DFT results

- CdTi4(AsO4)6 (P-1), neutral O vacancy: r2SCAN total magnetic moment change ΔM upon vacancy formation 0.00 μB
- Al₇C₃N₃ (P6₃mc, No. 186), neutral N vacancy (VN): r2SCAN total magnetic moment change ΔM upon vacancy formation 0.00 μB
- BaIrAs₂ (Cmcm, No. 63), neutral Ba vacancy (VBa): r2SCAN total magnetic moment change ΔM upon vacancy formation 0.00 μB
- Li₅Mo₇N₁₂ (C2/m, No. 12), neutral N vacancy (VN): r2SCAN total magnetic moment change ΔM upon vacancy formation -0.10 μB